Calculated properties

* B2 AlTi (space group Pm-3m, no. 221): DFT (PBEsol) DOS near E<sub>F</sub> (about ±0.2 eV) 1.159 states/eV per atom, average v<sub>F</sub> 2.723 10⁵ m/s
* body-centered cubic Ag: r2SCAN meta-GGA DOS near E<sub>F</sub> (about ±0.2 eV) 0.270 states/eV per atom, average v<sub>F</sub> 14.45 10⁵ m/s
* B2 AgMg: r2SCAN+rVV10 DOS near E<sub>F</sub> (about ±0.2 eV) 0.262 states/eV per atom, average v<sub>F</sub> 13.80 10⁵ m/s
* AgRu (space group Cmmm, no. 65): DFT (PBEsol) DOS near E<sub>F</sub> (about ±0.2 eV) 1.302 states/eV per atom, average v<sub>F</sub> 3.725 10⁵ m/s, DOS spin polarization near E<sub>F</sub> 3.09 %, maximum local spin moment 0.482 μ_B
* NOZr<sub>2</sub> (space group R-3m, no. 166), under an applied pressure of 5 GPa: DFT (PBEsol) DOS near E<sub>F</sub> (about ±0.2 eV) 0.381 states/eV per atom, average v<sub>F</sub> 7.525 10⁵ m/s
* PdNi (space group P-3m1): DFT (PBE) DOS near E<sub>F</sub> (about ±0.2 eV) 1.909 states/eV per atom, average v<sub>F</sub> 2.086 10⁵ m/s, DOS spin polarization near E<sub>F</sub> -74.40 %, maximum local spin moment 0.827 μ_B
* SiGe (space group I-4m2): DFT (PBE) DOS near E<sub>F</sub> (about ±0.2 eV) 0.360 states/eV per atom, average v<sub>F</sub> 13.40 10⁵ m/s
* Ni<sub>2</sub>SnW (space group Fm-3m, no. 225): DFT (PBEsol) DOS near E<sub>F</sub> (about ±0.2 eV) 1.105 states/eV per atom, average v<sub>F</sub> 2.756 10⁵ m/s
* YCI, sheet, +2.4% biaxial strain in its plane: DFT (PBE) DOS near E<sub>F</sub> (about ±0.2 eV) 0.305 states/eV per atom, strain energy per atom 7.363 meV/atom, average in-plane stress σ<sub>2D</sub> (+ tensile, − compressive) 2.055 N/m
* AgIrMoW (space group Pmm2, no. 25), using the WMoIrCu cell parameters: RPBE DOS near E<sub>F</sub> (about ±0.2 eV) 0.632 states/eV per atom, average v<sub>F</sub> 4.200 10⁵ m/s
* AgCuF<sub>2</sub> (space group P4/mmm, no. 123): PBE+D3(BJ) (remark: doubtful) DOS near E<sub>F</sub> (about ±0.2 eV) 0.416 states/eV per atom
* PdNiSi2 (space group P4mm), at 3 GPa: r2SCAN meta-GGA DOS near E<sub>F</sub> (about ±0.2 eV) 0.259 states/eV per atom, average v<sub>F</sub> 6.682 10⁵ m/s
* ReSb<sub>4</sub> (space group P-1, no. 2), (100) biaxial strain, ε = -0.5%: DFT (PBE) DOS near E<sub>F</sub> (about ±0.2 eV) 0.344 states/eV per atom
* CdTi (space group P4/nmm, no. 129): DFT (PBE) DOS near E<sub>F</sub> (about ±0.2 eV) 0.617 states/eV per atom, average v<sub>F</sub> 3.560 10⁵ m/s, free-carrier plasma energy averaged over all directions 4.163 eV, in-plane Drude plasma frequency 4.361 eV, intraband plasma frequency ω<sub>p</sub> (E ∥ c) 3.736 eV, mean ρ<sub>0</sub> × λ over crystal directions 15.07 10⁻¹⁶ Ω m²
* ordered Sn<sub>0.25</sub>Si<sub>0.75</sub> (space group P3m1, no. 156), using the GeSi<sub>3</sub> cell parameters: DFT (PBE) DOS near E<sub>F</sub> (about ±0.2 eV) 0.100 states/eV per atom
* CuTa (space group Cmcm): r2SCAN meta-GGA DOS near E<sub>F</sub> (about ±0.2 eV) 0.661 states/eV per atom
* rock-salt OV (space group Fm-3m, no. 225): DFT (PBE) DOS near E<sub>F</sub> (about ±0.2 eV) 1.240 states/eV per atom, average v<sub>F</sub> 4.148 10⁵ m/s
* PtSSe (space group C2/m, no. 12), (001) biaxial strain, ε = -1.6%: DFT-LDA (remark: doubtful) DOS near E<sub>F</sub> (about ±0.2 eV) 0.191 states/eV per atom
* B<sub>4</sub>CdFe<sub>4</sub>Pb (space group Cmmm, no. 65), under an applied pressure of 8 GPa: DFT (PBE) DOS near E<sub>F</sub> (about ±0.2 eV) 0.526 states/eV per atom, DOS spin polarization near E<sub>F</sub> 3.86 %, maximum local spin moment 1.107 μ_B
* CoCuAl5 (space group Cm), +2.4% uniaxial strain along [010]: rev-vdW-DF2 DOS near E<sub>F</sub> (about ±0.2 eV) 0.379 states/eV per atom
* CoHgZr<sub>4</sub> (space group I422, no. 97): rev-vdW-DF2 DOS near E<sub>F</sub> (about ±0.2 eV) 1.290 states/eV per atom
* Li2VSe2 (space group Fmm2), +2% biaxial strain in the (001) plane, other dimensions held: DFT (PBEsol) DOS near E<sub>F</sub> (about ±0.2 eV) 0.538 states/eV per atom, DOS spin polarization near E<sub>F</sub> 96.57 %, maximum local spin moment 2.432 μ_B, mean in-plane normal stress in the tension-positive convention 1.700 GPa
* GaN<sub>2</sub>Y (space group P4/mmm, no. 123): PW91 (remark: doubtful: the average over energy may be far from the value at the Fermi level itself, and can even change the other way) DOS near E<sub>F</sub> (about ±0.2 eV) 0.143 states/eV per atom
* AlO<sub>6</sub>Si<sub>2</sub> (space group C222, no. 21), (001) biaxial strain, ε = -2%: DFT (PBE) DOS near E<sub>F</sub> (about ±0.2 eV) 0.676 states/eV per atom
* C<sub>2</sub>VZr (space group R-3m, no. 166): r2SCAN meta-GGA DOS near E<sub>F</sub> (about ±0.2 eV) 0.440 states/eV per atom, average v<sub>F</sub> 4.112 10⁵ m/s
* Li2Sn2C3 (space group R3m): r2SCAN meta-GGA DOS near E<sub>F</sub> (about ±0.2 eV) 0.308 states/eV per atom
* CoRuSi<sub>2</sub> (space group P4/mmm, no. 123): WC DOS near E<sub>F</sub> (about ±0.2 eV) 0.461 states/eV per atom
* SrLaFe2O6 (space group P4/mmm), spins ferromagnetic: DFT (PBEsol) DOS near E<sub>F</sub> (about ±0.2 eV) 0.311 states/eV per atom, DOS spin polarization near E<sub>F</sub> -48.30 %, maximum local spin moment 2.675 μ_B
* CdCuGaO<sub>3</sub> (space group P3m1, no. 156): SCAN (remark: doubtful: the average over energy may be far from the value at the Fermi level itself, and can even change the other way) DOS near E<sub>F</sub> (about ±0.2 eV) 0.606 states/eV per atom
* rutile-type O<sub>2</sub>W: revPBE DOS near E<sub>F</sub> (about ±0.2 eV) 0.254 states/eV per atom
* AgCu<sub>2</sub>Sn (space group Pm, no. 6): PBE+D3(BJ) DOS near E<sub>F</sub> (about ±0.2 eV) 0.265 states/eV per atom
* CaGe<sub>2</sub>HfMg (space group Cmmm, no. 65), (001) biaxial strain, ε = +1%: DFT (PBEsol) DOS near E<sub>F</sub> (about ±0.2 eV) 0.300 states/eV per atom, strain energy per atom 1.700 meV/atom, mean in-plane normal stress in the tension-positive convention 1.301 GPa